First-principles data

[HSE06 hybrid DFT] monoclinic hafnium dioxide (space group P21/c, #14), Hf-site Ag (Ag_Hf), most stable geometry for each charge state (remark: the supercell may bias an open shell's anisotropy; not checked against measurements): ΔE^f (q = -2, E_F = E_v, hydrostatic, ΔV/V_0 = -1.5%) = 146 meV, ΔE^f (q = -2, E_F = E_v, hydrostatic, ΔV/V_0 = +1.5%) = -137 meV, change in defect formation energy at -2% biaxial strain in the (001) plane for charge state -2, with the Fermi level at the VBM = 525 meV, change in defect formation energy at +2% biaxial strain in the (001) plane for charge state -2, with the Fermi level at the VBM = -444 meV, ΔE_f (q = -2, E_F = E_VBM) at -1% strain under uniaxial stress along [100] = 93 meV, ΔE_f (q = -2, E_F = E_VBM) at +1% strain under uniaxial stress along [100] = -102 meV
[harmonic transition-state theory on rev-vdW-DF2] the reaction Al(CH3CH(CH2)CH3)Cl2* → AlCl2* + CH3CH(CH2)CH3* on Al-terminated Al3Ta(110) (remark: this method missed its lab check on barriers): log10(k_1/s⁻¹), forward step, T = 200 °C = 6.8, log10(k_1/s⁻¹), forward step, T = 300 °C = 7.8, log10(k_1/s⁻¹), forward step, T = 400 °C = 8.5, base-10 logarithm of the per-site reverse rate constant in s⁻¹ at 300 °C and unit coverages = 12.3, common logarithm of the reaction probability per molecule striking the surface from the gas at 300 °C = 0.0
[PBEsol ΔSCF on r2SCAN geometries] ordered Hf0.5Zr0.5O2 (space group Pc, #7), Al-vacancy pair (Al_Hf–V_O), polar orthorhombic phase, Hf and Zr in alternate (001) planes, charge +1, on the O site with 2 Hf at 2.04 to 2.13 Å and 1 Zr at 2.17 Å, atom: Al with 5 O at 1.83 to 1.93 Å, part of the defect (remark: such values missed their lab check, which had only other elements): Al 2p binding energy minus that of aluminum substituting for hafnium in charge state -1 = 0.16 eV
[HSE06 ΔSCF] (001)Si/Si4O5N2 structure, Si atom (bonded to 1 H at 1.47 Å and 3 Si at 2.33 to 2.34 Å; 1.0 Å into the Si from the interface) in a stack (remark: atoms' shifts narrowly missed their lab check; one small model of the interface; the frozen core made Si's shifts 12% too large in test molecules): ΔBE(Si 2p) vs. the mean in the Si interior = -0.09 eV
[scalar-relativistic PBE0] isolated neutral Rh–Xe atom pair, lowest-lying state found, central collision (b = 0), energy in the centre-of-mass frame (remark: not checked against measurements): apsis of the collision at 1 eV = 2.142 Å, apsis of the collision at 3 eV = 1.984 Å, apsis of the collision at 10 eV = 1.756 Å, apsis of the collision at 30 eV = 1.507 Å, apsis of the collision at 100 eV = 1.230 Å, apsis of the collision at 300 eV = 0.981 Å
[CCSD(T)//PBE0-D3(BJ)] the gas-phase reaction Ru(EtCp)Et(CO)2 + NH3 → RuEt(NH2)(CO)2 + EtCpH (remark: not checked against measurements): 298 K reaction enthalpy = 214.9 kJ mol⁻¹
[r2SCAN meta-GGA] amorphous InGaZnO_x (In/Ga/Zn molar ratio 2/2/1), Ga atom (bonded to 4 O; 2.37 Å from the defect) at interstitial H (charge -1; as a hydroxyl; nearest metals Ga at 2.4 Å, In at 2.6 Å, In at 2.6 Å, In at 2.6 Å and In at 2.9 Å) (remark: such values missed their lab check; a learned potential made the glass; it may ionize in a larger cell; metals trap two of the electrons, and in HSE06 such forms are almost never as stable as charge +1): nuclear quadrupole coupling constant C_Q of ⁷¹Ga = -7.9 MHz, η (EFG) = 0.04
[ωB97X-D3(BJ)] gaseous PbS⁻, doublet, anion of: lead monosulfide: zero-point energy = 0.025 eV, ω_e = 404 cm-1
[PBEsol ΔSCF on r2SCAN+rVV10 geometries] hydroxylated α-cristobalite SiO2(101) (single silanols, 4.9 OH/nm²), N atom (in C6H20HfLaN3O2; bonded to 2 C, Hf and La) of the adsorbed product of the step La-O-H* + Hf(NMe2)4 → La-O-Hf(NMe2)3* + HNMe2 (earlier: LaCp3 binds at O-H and loses Cp as CpH, then H2O replaces the grafted group's Cp with OH, releasing CpH (twice)), coverage = 0.61/nm2 (remark: its lab check passed, but had no case like this; the product may have lower forms): E_B(N 1s) (adsorbate-free surface E_vac = 0, calibrated to one experimental line) = 403.95 eV
[harmonic transition-state theory on optB88-vdW//rev-vdW-DF2] reaction CH3CH2C(O)CCHCHCH* + O* → CH3CH2C(O)CCHCHC* + OH* on the Co(0001) surface (remark: the same calculation in rev-vdW-DF2 missed its lab check on barriers): log10(k_f/s⁻¹) at 200 °C, per site at unit coverages = 1.1, log10(k_f/s⁻¹) at 300 °C, per site at unit coverages = 3.2, log10(k_f/s⁻¹) at 400 °C, per site at unit coverages = 4.7, base-10 logarithm of the per-site reverse rate constant in s⁻¹ at 300 °C and unit coverages = 4.9
[DFT-LDA] tetragonal (P42/nmc) phase of Hf0.5Zr0.5O2 doped with Bi on 12.5% of cation sites, with 3.12% of the O sites vacant for charge compensation, σ = 0, single SQS configuration, Hf14Zr14Bi4O62 (remark: the same calculation in r2SCAN+rVV10 missed its lab check; the tetragonal cell is distorted, and is tetragonal only on average): energy above the polar orthorhombic phase (Pca2_1) = -24.6 meV per formula unit
[r2SCAN meta-GGA] interstitial H near the interface of amorphous HfO2 on amorphous In3GaZn2O8, 0.1 Å into the amorphous HfO2 from interface 2, bonded to 1 O at charge +1, bonded to 1 Hf + 1 In at charge -1 (remark: one site in one model; a metastable level in HSE06; its depth differs with its charge; the same calculation in HSE06 missed its lab check): trap energy E_T − E_V for the 0/-1 transition, with respect to the a-In3GaZn2O8 valence band = 0.52 eV
[r2SCAN meta-GGA] Si (elemental silicon) (space group P63/mmc, #194), (11-20) PSF, fault vector 1/2[1-101], fault spacing 31 Å (remark: not checked against measurements): calculated bandgap narrowing = 0.058 eV, ΔE_VBM (E_VBM minus that of the perfect crystal) = 0.044 eV, CBM shift relative to the perfect crystal = -0.014 eV
[r2SCAN meta-GGA] interstitial O in amorphous In-Ga-Zn oxide (In:Ga:Zn = 2:1:2), charge -2, as an oxide ion, with O bonded to Zn at 1.96 Å, In at 2.14 Å, In at 2.20 Å, In at 2.32 Å (remark: a learned potential made the glass): highest defect-mode frequency in the harmonic, fixed-host approximation = 506 cm-1, net charge on that O (Bader partitioning) = -1.27 e
[r2SCAN meta-GGA] Si substituting for Ta in amorphous Ta50Si20N30, sample mean, one value per site (remark: not checked against measurements; a learned potential made the glass; some hops differ from the host atom's; only 2 sites gave a value; sites were chosen for an easy hop of the host's atom): binding energy to a neighboring Ta vacancy (positive = attractive) = 0.20 eV
[r2SCAN meta-GGA] amorphous InGaZnO4, Ga atom (bonded to 4 O; 2.79 Å from the defect) at interstitial H (charge -1; as H on metal; nearest metals Zn at 1.6 Å, Zn at 1.7 Å, Ga at 2.5 Å, Ga at 2.8 Å and In at 3.5 Å) (remark: such values missed their lab check; a learned potential made the glass; usually not the lowest form at this charge; includes a lasting rearrangement of the glass): nuclear quadrupole coupling constant C_Q of ⁷¹Ga = 25.3 MHz, η (EFG) = 0.54